DFT results

Formula; Space group; Case; Method; Work function [eV]
(1 1 2) AgPtF6 surface; #2; F-terminated, with F and 4 F beneath; DFT-r2SCAN; 8.32
CaScIrO6; P-31c; (10-12) surface, ending in O over O, O and O; DFT-r2SCAN; 6.45
(0 0 1) La2Sn5 surface; #65; La4Sn3-terminated, with 7 Sn beneath; DFT-r2SCAN; 3.09
(1 1 6) LaMgSi2 surface; #141; Si-terminated, with Si and La beneath; DFT-r2SCAN; 3.74
La21Mn8C12Bi7; Fm-3m; (111) surface, ending in La over Mn; DFT-r2SCAN; 2.77
(1 0 0) YSc3O surface; #14; Y-terminated, with Sc beneath; DFT-r2SCAN; 2.85
(1 1 0) Pd21Ge8 surface; #88; terminated by 2 Pd, with Pd beneath; DFT-r2SCAN; 4.68
Zr9Mo4O3; P63/mmc; (11-20) surface, ending in half a plane of Zr over 2 Zr; DFT-r2SCAN; 3.24
YMgGa; P-62m; (11-21) surface, ending in MgGa over Y; DFT-r2SCAN; 3.74
(10-10) YCuSi surface; #194; terminated by 2 Y, with CuSi beneath; DFT-r2SCAN; 2.73
(0 1 1) Fe2CoAl surface; #71; Fe-terminated, with Co beneath; DFT-r2SCAN; 4.07
(0 0 1) CaY3In2 surface; #51; YIn-terminated, with YIn and 2 Y beneath; DFT-r2SCAN; 3.31